First-principles data

| crystal | space group | case | expt. | method | remark | result |
|---|---|---|---|---|---|---|
| beta-NaFeO2-type zinc germanium dinitride | - | - | - | G0W0@r²SCAN (with r²SCAN's spin-orbit coupling added) | - | calculated minimum direct band gap (G0W0+SOC) 3.45 eV; calculated energy difference between the lowest direct and fundamental quasiparticle gaps (G₀W₀ including spin–orbit coupling) 0.00 eV |
| n = 3 Ruddlesden–Popper Sr4Ti3O10 | - | - | - | r²SCANh | - | atomic volume 13 Å³ per atom |
| tetragonal BaLaCuO2(BO3) | P4bm | - | - | DFT (r2SCAN) | - | calculated electronic band gap 0.5 eV |
| rhombohedral Zn2In2O5 | R3m | - | - | DFT (r2SCAN) | - | magnetic moment per atom 0.0 μB/atom |
| Tc2MnSi | Fm-3m | - | - | DFT (r2SCAN) | - | atomic volume 13 Å³ per atom |
| orthorhombic AuAlTe2 | Ibam | - | - | r²SCAN+rVV10 | - | magnetic moment per atom 0.0 μB/atom |
| monoclinic Si2TeSe2 | Cc | - | - | r²SCAN's bands fitted to HSE06's (with spin-orbit coupling) | - | Eg of the adopted band structure in HSE06 with spin-orbit interaction 1.96 eV |
| monoclinic Mo3N2 | C2/m | - | - | DFT (r2SCAN) | - | magnetic moment per atom 0.0 μB/atom |
| GaPSe2S2 | C2 | (10-1) surface | - | r²SCAN+rVV10 | - | surface energy per unit area 0.5 J/m2 |
| cubic Sn3Te4 | Pm-3m | - | - | DFT (r2SCAN) | - | bulk modulus 43 GPa |
| AcIr3Ga2 | P6/mmm | - | - | DFT (r2SCAN) | - | ΔEf -0.7 eV/atom |
| YAlO3 | Pnma | - | thermal conductivity = 11 W/(m K) (orthorhombic, single crystal, 300 K, undoped) | Boltzmann equation in the hybrid HSE06 | - | coherence fraction κC/κL at 300 K (HSE06, BTE) 5.56 %; ratio of largest to smallest principal lattice thermal conductivity at 300 K from the phonon Boltzmann equation at the HSE06 level 1.24; κL along the lowest-κ direction at 300 K (HSE06, BTE) 9.56 W/(m·K); mode-averaged relative phonon linewidth ⟨Γ/ω⟩ (HSE06 + BTE, 300 K) 1.58 %; Tr(κph)/3 at 300 K at the HSE06 level 10.9 W/(m·K) |
| orthorhombic Y4Ni3Zn | Pmm2 | - | - | DFT (r2SCAN) | - | atomic volume 21 Å³ per atom |
| orthorhombic TiGaSi | Cmcm | - | - | r²SCAN, with independent particles | - | k (film, λ = 365 nm) 2.77; n (film, λ = 365 nm) 3.29 |
| hexagonal HfVB4 | P6/mmm | - | - | DFT (r2SCAN) | - | phonon-limited resistivity at 300 K along the most conductive direction (r2SCAN) 7.95 uOhm cm; resistivity ratio of the least conductive to the most conductive direction at the r2SCAN level 1.46; electrical resistivity due to phonon scattering at 77 K, calculated with Ziman's formula and the r2SCAN functional 0.56 uOhm cm; phonon-limited (1/ρ)(dρ/dT) at T = 300 K from r2SCAN 0.482 % per K; Drude mean free time of electrons at 300 K from the r2SCAN functional 16.3 fs; unscreened plasma frequency ωp from the r²SCAN functional 5.82 eV |
| tetragonal CuCd2GaTe4 | I-42m | - | - | r²SCAN+rVV10 | - | ΔEf -0.4 eV/atom |
| Na5WO4N | Cmc21 | (101) surface | - | r²SCAN+rVV10 | may be polar | surface energy per unit area 0.9 J/m2 |
| thortveitite (Sc2Si2O7) | C2/m | gap: HSE06, wavelength: 589, thickness: 500 | - | r²SCAN with independent particles and HSE06's gap | - | spread of the absorption onset energy E_onset between polarisations 0.27 eV; α(589 nm) 0.00 per μm; theoretical maximum solar cell efficiency for a film 500 nm thick 0.0 %; high-frequency dielectric constant ε∞ in the independent-particle approximation 3.08; Abbe's number 56.0 |
| HoRh6Ge4 | P-6m2 | - | - | r²SCAN, from the optical spectrum | - | intraband plasma frequency 3.15 eV |
| Ga4Te3S | P63mc | - | - | MPB, on r²SCAN+rVV10 with the gap of HSE06 | - | minimum waveguide pitch (two guides, λ = 1550 nm) 1218 nm |
| La2NiN3 | Immm | - | - | DFT (r2SCAN) | - | atomic volume 15 Å³ per atom |
| (011)-oriented orthorhombic Bi24O33(AsO4)2 surface | P222 | - | - | DFT (r2SCAN) | perhaps lowered by a distortion | surface energy per unit area 0.7 J/m2 |
| monoclinic FeNiAs4 | P2/m | - | - | DFT (r2SCAN) | - | shear modulus 85 GPa; modulus of elasticity 209 GPa |
| ScPtP | Pnma | - | - | DFT (r2SCAN) | - | magnetic moment per atom 0.0 μB/atom |